Task: estimate the DFT-r2SCAN result for Ta$_{2}$MnPd$_{9}$ (space group #139) (-2.4% uniaxial strain along [100]) (remark: not the ground state).
Answer: density of states within about 0.4 eV of the Fermi level 0.467 states/eV per atom, spin polarisation near the Fermi level 7.16 %, largest spin moment on one atom 4.403 μB, energy relative to the unstrained cell 7.660 meV/atom and uniaxial stress, positive in tension -7.046 GPa

Task: estimate the HISS result for Hf$_{2}$Zr$_{2}$RuRh$_{3}$ (space group #1).
Answer: density of states within about 0.4 eV of the Fermi level 0.317 states/eV per atom

Q: What does PET-OMat-S+D3(BJ) (machine-learned potential) give for Sn$_{2}$PtS$_{6}$ (space group #12)?
A: The lowest optical phonon at the zone centre (negative if imaginary) is 69.38 cm⁻¹.

Q: What does DFT-r2SCAN give for Co$_{2}$PdSe$_{4}$ (space group #2) (P-1 order)?
A: The calculated band gap is 0.00 eV.